Simulation summary

Formula & Symmetry & Case & Functional & Remark & E_f [eV] \\
\hline
monoclinic ordered Si0.5Ge0.5 & Cm & neutral silicon vacancy (site 2 of 6), in the silicon-rich limit, using a cell of 36 atoms & PBEsol & - & 2.68 \\
triclinic AlGaIn4As6 & P1 & neutral indium vacancy (site 1 of 4), 36-atom host supercell, chemical potentials taken from the elemental phases & PBE+D3 & doubtful: it includes the strain energy of another functional's geometry & 2.46 \\
tetragonal Al2CoRh & P4/mmm & neutral aluminum on the rhodium site, 32-atom host supercell, chemical potentials taken from the elemental phases & PET-OMat-S (machine-learned potential) & - & 2.42 \\
cubic ordered Mg0.5Cd0.5Ag & Fm-3m & neutral cadmium on the silver site, 32-atom host supercell, chemical potentials taken from the elemental phases & PBEsol & - & 0.21 \\
rhombohedral Li2Si & R-3m & neutral lithium vacancy (13-fold site), in the silicon-rich limit, using a cell of 24 atoms & PET-OMat-S (machine-learned potential) & - & 0.77 \\
SiGe7 & Pmm2 & neutral Ge interstitial, 32-atom cell, Si-rich & MACE-MPA-0 (machine-learned potential) & - & 2.72 \\
trigonal ordered Mg0.5Zn0.5O & P3m1 & neutral zinc vacancy, 36-atom host supercell, chemical potentials taken from the elemental phases & PET-OMat-S+D3(BJ) (machine-learned potential) & - & 5.81 \\
orthorhombic SRO (SrRuO3) & Cmcm & neutral ruthenium vacancy, 30-atom host supercell, chemical potentials taken from the elemental phases & PBE & - & 2.46 \\
α-cesium chloride & - & neutral oxygen in an interstitial position, in the cesium-rich limit, using a cell of 32 atoms & SevenNet-0 (machine-learned potential) & - & 0.97 \\
BP & I-4m2 & neutral P-on-B antisite, under +1.5% of biaxial strain in the (001) plane, 32-atom cell, B-rich & MACE-MPA-0 (machine-learned potential) & - & 2.71 \\
orthorhombic AlCuRuNb & Pmmm & neutral copper vacancy, 32-atom host supercell, chemical potentials taken from the elemental phases & BLYP & doubtful: it includes the strain energy of another functional's geometry & 0.18 \\
MgZnSe2 & R-3m & neutral Mg-on-Zn antisite, 28-atom cell, from the pure elements & r²SCAN & - & -1.92 \\